compound; symmetry; system; measured; functional; calculated widest DOS gap near the Fermi level EF [eV]; calculated occupied-unoccupied gap [eV]
LaAlO₃; Imma; neutral interstitial hydrogen (Hᵢ), 40-atom cell; undoped LaAlO3 (perovskite): band gap = 5.6 eV (d-state bandgap); GGA-PBEsol; 3.433; 0.000
In₂Ga₃P₂As₃; Cm; neutral arsenic-on-gallium antisite defect (As_Ga) (next to 2 As and 2 P), 30-atom cell; -; GGA-PBEsol; 0.413; 0.413